When the (110) surface plane of VWGe2Si2 (P4/mmm) (4.6 Å slab) is calculated with r2SCAN, the surface energy is 1.78 J/m2.

We ran PBE on the (11-20) surface plane of AuGaPAs (R3m) (5.8 Å slab) and found that its surface energy is 0.39 J/m2.

When the (11-20) surface plane of ordered Ga0.5Al0.5As0.5Sb0.5 (P3m1) (6.3 Å slab) is calculated with PBEsol (remark: doubtful: it includes the strain energy of another functional's geometry), the surface energy is 0.59 J/m2.

We ran r2SCAN on the (001) surface of LuNi4P2 (P42/mnm) (5.3 Å film) (remark: doubtful: it includes the strain energy of another functional's geometry) and found that its surface energy is 2.03 J/m2.

We ran PBE on the (11-20) surface plane of ordered AlP0.5Sb0.5 (R3m) (6.2 Å slab) and found that its surface energy is 0.61 J/m2.

When the (100) surface plane of LaYV2O8 (I-4m2) (7.3 Å slab) is calculated with PBEsol, the surface energy is 0.48 J/m2.

We ran PBE on the (11-20) surface plane of ordered CdS0.6Se0.4 (R3m) (4.3 Å slab) and found that its surface energy is 0.24 J/m2.

We ran MACE-MPA-0 (machine-learned potential) on the (001) surface plane of InSn2 (P2_1) (9.0 Å slab) (remark: doubtful) and found that its surface energy is 0.36 J/m2.

We ran RPBE on the (110) surface plane of zinc-blende aluminum antimonide (4.4 Å slab) (remark: doubtful: it includes the strain energy of another functional's geometry) and found that its surface energy is 0.38 J/m2.

We ran MACE-MPA-0 (machine-learned potential) on the (100) surface plane of FeCoNi (I4mm) (6.1 Å slab) and found that its surface energy is 2.46 J/m2.

We ran r2SCAN on the (10-10) surface plane of Na2ThF6 (P-62m) (20.7 Å slab) and found that its surface energy is 0.32 J/m2.

When the (010) surface plane of In2GaSb2As (Cm) (4.5 Å slab) is calculated with PBE, the surface energy is 0.32 J/m2.

We ran PBEsol on the (0001) surface plane of C40 tantalum disilicide (13.1 Å slab) and found that its surface energy is 2.61 J/m2.

When the (0001) surface plane of low quartz (silicon dioxide) (5.5 Å slab) is calculated with r2SCAN (remark: doubtful: it includes the strain energy of another functional's geometry), the surface energy is 2.55 J/m2. When SiO2 (quartz, P3121) is measured, the mean surface energy is 0.78 J/m² (powder).

When the (110) surface of β-Zn2V2O7 (C2/m) (5.0 Å film) is calculated with r2SCAN, the surface energy is 0.48 J/m2.

We ran MACE-MPA-0 (machine-learned potential) on the (11-20) surface of Ru2Ni (P-3m1) (6.6 Å film) and found that its surface energy is 2.54 J/m2.